low-density a-InGaZnO4 model with ρ = 4.75 g·cm⁻³, Ga atom (neighbours O at 1.84, 1.86 and 1.88 Å; H at 1.58 Å; nearest metal Ga at 3.22 Å; 1.58 Å from the defect) at an O vacancy holding one H (charge -1; as H on metal; the missing O was bonded to 2 In and 1 Ga; nearest metals Ga at 1.6 Å, In at 2.3 Å, Ga at 3.3 Å, In at 3.6 Å and In at 3.7 Å) by r²SCAN (remark: not checked against measurements; a learned potential made the glass; metals trap two of the electrons, and in HSE06 such forms are almost never as stable as charge +1; without the cell's charged background, about 0.2 eV higher per unit of positive charge; with the core hole its sign may differ) => initial-state ΔBE(Ga 1s) vs. the Ga mean in the defect-free film 0.01 eV, Ga 1s BE shift (initial state only, same atom, defective minus pristine) 0.18 eV
amorphous Ga2O3, Ga atom (bonded to 5 O; to 4 O without the defect; 3.31 Å from the defect) at interstitial H (charge -1; as H on metal; nearest metals Ga at 1.6 Å, Ga at 2.2 Å, Ga at 2.5 Å, Ga at 2.6 Å and Ga at 3.2 Å) by r²SCAN (remark: not checked against measurements; a learned potential made the glass; usually not the lowest form at this charge; includes a lasting rearrangement of the glass; without the cell's charged background, about 0.2 eV higher per unit of positive charge; with the core hole its sign may differ) => initial-state ΔBE(Ga 1s) vs. the Ga mean in the defect-free film -0.53 eV, Ga 1s BE shift (initial state only, same atom, defective minus pristine) -0.82 eV